Computed values

## α-cristobalite SiO2(101) with a single-silanol density of 4.9 nm⁻², reaction O-SiH2I* + H → O-SiH2* + HI (ligand's removal by a hydrogen atom; following O-H* + SiH2I2 → O-SiH2I* + HI; the grafted Si is bonded to one O of the surface), calculated in a cell of 1.63 square nanometers
HSE06-D3(BJ)//r²SCAN+rVV10 results
remark: not checked against measurements; no other adsorption site was searched
E(pre-reaction complex) − E(surface) − E(gas-phase reactant): 0.03 eV

## otherwise H-terminated Si(001)-(2×1), reaction Si3H8(g) → SiH(SiH3)2* + H* (dissociative adsorption; SiH(SiH3)2 goes to the Ge atom and H to the Si atom) at the two atoms of one dimer (bare Si and bare Ge), cell cross-section 2.36 nm² parallel to the surface
r²SCAN+rVV10 results
remark: not checked against measurements
adsorption energy before reaction, E(adsorbed) − E(separated): -0.62 eV
E(product) − E(separated reactants): -2.41 eV

## Si(111):H (1 H per top Si), etch step (*Si)SiHF2 + HCl(g) → *SiH + SiHClF2(g) (HCl breaking the last Si-Si back bond), computational cell spanning 1.15 nm² in the surface plane
HSE06-D3(BJ)//r²SCAN+rVV10 results
remark: not checked against measurements
E_ads = E(surface + reactant) − E(surface) − E(reactant): -0.23 eV
E_rxn (non-interacting products minus non-interacting reactants): -0.67 eV
final-state energy relative to the separated reactants (products still adsorbed): -0.91 eV
E_des of the gaseous product: 0.25 eV